Simulation summary

Q: What does r2SCAN ΔSCF on r2SCAN+rVV10 geometries give for a surface Al atom (bonded to 3 N, and to I of the adsorbate; 0.1 Å below the adsorbate-free surface's top heavy atom) beside reacted SiH2I2 (split into H2ISi (on Al and N) and I (on Al)) on bare AlN (10-10) substrate (surface coverage 1.08 nm⁻²) (remark: its lab check passed, but had no case like this; other products may be lower)?
A: The XPS chemical shift of Al 2p3/2 from the substrate component is 0.26 eV, the initial-state contribution to the Al 2p3/2 core-level shift relative to the substrate peak is 0.28 eV and the Al 2p3/2 final-state shift vs. the substrate line is -0.02 eV.

Q: What does HSE06 ΔSCF on r2SCAN+rVV10 geometries give for a surface Al atom (bonded to 5 O; 2.4 Å below the adsorbate-free surface's top heavy atom) beside reacted acetylacetone (enol) (split into C5H7O2 (on Al) and H (on O)) on bare a-Al2O3 (surface coverage 0.90 nm⁻²) (remark: one small patch, and a learned potential made the glass; other products may be lower)?
A: The XPS chemical shift of Al 2p3/2 from the substrate component is 0.03 eV.